Compound, Space group, Method, Computed band gap [eV]
CuGaHgI6, "C2, No. 5", r²SCAN+rVV10, 1.64